Calculated properties

Q: What does r2SCAN on r2SCAN+rVV10 geometries give for Re-doped 2H-MoS2 (P63/mmc, 12.5% of Mo sites substituted, 2.3×10²¹ cm⁻³) (bulk layered compound, periodic impurities in the neutral charge state, lattice vectors from r2SCAN+rVV10 before doping, SOC off) (remark: not checked against measurements)?
A: The conduction band edge shift ΔE_c on doping (lowest split level) is -0.159 eV, the lowest-sublevel spectral weight of the split conduction band minimum (CBM) is 47 %, the E(2nd-lowest split CBM level, doped) − E_CBM(undoped) is -0.059 eV, the spectral weight of the second-lowest level formed by splitting of the conduction band edge E_c is 33 %, the change in energy on doping of the third-lowest component of the split conduction band edge is -0.016 eV and the spectral weight of the third-lowest level into which the conduction band edge splits is 10 %.

Q: What does PBEsol ΔSCF on r2SCAN+rVV10 geometries give for a surface Al atom (bonded to 6 O, and to Si of the adsorbate; 1.2 Å below the adsorbate-free surface's top heavy atom) beside reacted SiBr4 (split into Br3Si (on Al and O) and Br (on Al)) on bare, unpassivated (0001) surface of the α polymorph of Al2O3 (adsorbed at an areal density of 0.73/nm²) (remark: its lab check passed, but had no case like this; its calibration, in a metal, may not carry over; other products may be lower)?
A: The Al 2p3/2 XPS binding energy referred to the vacuum level of the surface before adsorption and calibrated to a single measured peak is 78.93 eV.

Q: What does PBE0-D3(BJ)/SMD//B3LYP-D4 give for HF2⁻-induced splitting of Ga(OH)2(H2O)-PH2 (GaP model cluster) at its Ga–P bond under aqueous conditions (extra explicit waters: 3, etchant: 1 M, path: new group binds to the metal first) (remark: this method missed its lab check; the metal has fewer neighbors than in many solids, so may react far more easily than its film; the metal may hold too few waters; ωB97M-V's barriers on metals are below measured ones)?
A: The ΔG‡(25 °C, largest rise from reactants or any earlier minimum, incl. off-path) is 66.9 kJ mol⁻¹ and the base-10 logarithm of the per-bond Eyring rate in s⁻¹ at 25 °C and an etchant concentration of 1 mol L⁻¹ is 1.1.

Q: What does r2SCAN+rVV10 give for GaN in the flat-layer P6_3/mmc-type hexagonal structure (planarity imposed), with Ca on 12.5% and Si on 12.5% of cation sites (no applied stress, one SQS realization with cell contents Ga36Ca6Si6N48) (remark: not checked against measurements)?
A: The energy difference from the wurtzite phase, E − E_wurtzite is 414.9 meV per formula unit.